First-principles data

formula	space group	system	method	result
K₆Be₄O(CO₃)₆	#148	-	r2SCAN meta-GGA	B0 31 GPa
Z phase (CrTaN)	-	-	r2SCAN meta-GGA	density 12.31 g/cm³; crystal binding energy relative to isolated atoms 6.23 eV/atom; DOS at EF 0.319 per eV per atom
Nb₆Mn₆ZnGaSi₄(101̄1) surface	#189	-	r2SCAN meta-GGA	surface energy 2.13 J/m2
AgGaTeS	#9	-	r2SCAN+rVV10	V/N 25.3 Å³/atom
Na₃AcBi₂Se₄S₂	#12	light: 520, lifetime: 1, gap: HSE06, bands: semilocal	HSE06, with r2SCAN's spin-orbit correction	calculated band gap Eg in the photovoltaic cell 2.05 eV
CuCd₂AlSe₄	#121	-	r2SCAN meta-GGA	V/N 25.0 Å³/atom
Cs2Se2O7	C2/c	-	r2SCAN meta-GGA	V/N 20.6 Å³/atom
Sr₈Fe₃Ga₄CrP₄O₁₂	#111	-	r2SCAN meta-GGA	formation energy per atom -2.10 eV/atom